Calculated properties

1. gaseous B(SiH3)⁺, doublet, cation of: (silyl)boron: ωB97X-D3(BJ) B-Si distance 2.125 Å
2. gaseous B(SiH3)Cl2⁻, doublet, anion of: dichloro(silyl)borane: ωB97X-D3(BJ) B-Si distance 1.955 Å, B-Cl distance (center to ligand) 1.839 Å, Cl-B-Cl angle 114 degrees, Cl-B-Si angle 120 degrees
3. gaseous B(SiMe3)Cl2⁻, doublet, anion of: dichloro(trimethylsilyl)borane: ωB97X-D3(BJ) B-Si distance 1.960 Å, B-Cl distance (center to ligand) 1.848 Å, Cl-B-Cl angle 113 degrees, smallest Cl-B-Si angle 118 degrees, largest Cl-B-Si angle 119 degrees
4. gaseous B(SiH3), name: (silyl)boron: ωB97X-D3(BJ) (remark: a structure keeps a stray imaginary mode) B-Si distance 2.107 Å